With HISS, we obtain for the (010) facet of Nb1 Sb4 V1 (Cm) (3.6 Å thin film) a calculated band gap of 0.00 eV. With HSE06, we obtain for the (010) surface of CuAlSeTe (Cc) (8.2 Å film) an ionization potential of 5.79 eV. Calculations on the (11-20) facet of Cu2 Ni1 Ru1 (R3m) (6.4 Å thin film) with r2SCAN yield a spin polarisation near the Fermi level of -14.80 % and a largest spin moment on one atom of 1.208 μB. Calculations on Ag1 Cd2 Cu3 Ge2 S2 Te6 (P1) with PBEsol yield a formation energy of -0.18 eV/atom. Calculations on the (001) surface of Ta6W5Al (Immm) (13.6 Å film) with r²SCAN+rVV10 yield a calculated band gap of 0.00 eV. With r2SCAN, we obtain for a neutral As-on-Sb antisite (AsSb) (site 2 of 5) in Al2 As2 Ga5 Sb5 (P1) (28-atom supercell, referenced to the pure elements) a formation energy of -0.40 eV. With BEEF-vdW, we obtain for Zn replacing Al (ZnAl) (site 4 of 5) in Al5 As1 Ga1 P5 (P3m1) (1 out of 20) (remark: doubtful) a net spin moment of the cell of 0.443 μB and a largest spin moment on one atom of 0.032 μB. Calculations on La4 Sb1 Te7 (P-4m2) with rMS-RPBEl (remark: doubtful) yield a density of states within about 0.4 eV of the Fermi level of 0.192 states/eV per atom.